DFT results

Within GGA-PBEsol, Co₂MgO₄ in Fd3̄m, #227 (temperature: 300) is found to have a maximum directional κ_lat at T = 300 K from the phonon BTE with PBEsol force constants of 50.95 W m⁻¹ K⁻¹, an orientation-averaged κ_ph at 300 K with all elements monoisotopic, from PBEsol Boltzmann transport of 51.44 W m⁻¹ K⁻¹, a four-phonon scattering fraction for heat-carrying phonons at 300 K (BTE, PBEsol) of 2.7 %, a PBEsol BTE phonon MFP at 50% thermal conductivity accumulation at 300 K of 179.7 nm, a κ_lat (a axis, 300 K, PBEsol BTE) of 50.95 W m⁻¹ K⁻¹ and a PBEsol phonon thermal conductivity in the b direction at 300 K from Boltzmann transport theory of 50.95 W m⁻¹ K⁻¹.